Calculated properties

* bare W(110), trimethylaluminium adsorbed, 1.13 nm² cell: transition-state theory on rev-vdW-DF2//r²SCAN+rVV10 (remark: this method missed its lab check on desorption) Arrhenius activation energy of molecular desorption at 250 °C 1.82 eV, 150 °C rate constant for desorption as the intact molecule, as log10(k/s⁻¹) -1.9, 250 °C rate constant for desorption as the intact molecule, as log10(k/s⁻¹) 2.3, 350 °C rate constant for desorption as the intact molecule, as log10(k/s⁻¹) 5.1, 450 °C rate constant for desorption as the intact molecule, as log10(k/s⁻¹) 7.1
* a-Al2O3 with a surface OH coverage of 7.2 per nm², Mo(CO)6 adsorbed on a full inhibitor layer of iodoethane (bound by EtI + H* → C2H5* + HI; 4.5 per nm²), A = 1.11 nm² per cell: transition-state theory on rev-vdW-DF2//r²SCAN+rVV10 (remark: not checked against measurements; one patch of a glass that a learned potential made; the slab has a lower form; with estimated vibrations) Arrhenius activation energy of molecular desorption at 250 °C 0.38 eV, 150 °C rate constant for desorption as the intact molecule, as log10(k/s⁻¹) 11.9, 250 °C rate constant for desorption as the intact molecule, as log10(k/s⁻¹) 12.8
* model SiOCH: methylated a-SiO2, 2.8 Si-CH3 nm⁻², 1.4 OH nm⁻², bis(ethylcyclopentadienyl)ruthenium adsorbed on a full inhibitor layer of HCOOH (bound by HCOOH + OH* → CHO2* + H2O; 1.4 per nm²), less one molecule per cell,, A = 1.45 nm² per cell: transition-state theory on ωB97M-V//r²SCAN+rVV10 (remark: not checked against measurements; one patch of a glass that a learned potential made; the slab may have a lower form; with estimated vibrations) Arrhenius activation energy of molecular desorption at 250 °C 0.63 eV, 150 °C rate constant for desorption as the intact molecule, as log10(k/s⁻¹) 10.7, 250 °C rate constant for desorption as the intact molecule, as log10(k/s⁻¹) 12.2
* a-TiO2 with a surface OH coverage of 4.1 per nm², HfCl4 adsorbed on a full inhibitor layer of pyridine (bound by pyridine + H* → C5H6N*; 1.4 per nm²), less one molecule per cell,, A = 1.46 nm² per cell: transition-state theory on optB88-vdW//r²SCAN+rVV10 (remark: not checked against measurements; one patch of a glass that a learned potential made; with estimated vibrations) Arrhenius activation energy of molecular desorption at 250 °C 2.29 eV, 150 °C rate constant for desorption as the intact molecule, as log10(k/s⁻¹) -9.1, 250 °C rate constant for desorption as the intact molecule, as log10(k/s⁻¹) -3.9, 350 °C rate constant for desorption as the intact molecule, as log10(k/s⁻¹) -0.4